DFT results

When N2 O1 Ta1 Y1 [No. 46] is calculated with r2SCAN, the hole mass (harmonic mean over directions) is 1.534 m_e.
When Nb1 Ni1 Si3 [No. 65] is calculated with HSE06, the energy of formation is -0.31 eV per atom.
When N1 Ti1 W1 [No. 129] is calculated with HSE06, the energy of formation is -1.04 eV per atom.
Experiment gives TaN (hexagonal) a formation enthalpy of -251 kJ/mol (298 K). When theta-TaN is calculated with PBEsol, the energy of formation is -1.36 eV per atom.